Simulation summary

According to GGA-PBE, La2AgPb in P4/mmm (at 6 gigapascals) has a calculated band gap Eg of 0.00 eV.
According to SCAN, Ni7Si4 in P-6m2 (+1.5% equibiaxial strain in (0001)) has a density of electronic states g(E) within roughly 0.4 eV on either side of the Fermi level of 0.478 states/eV per atom.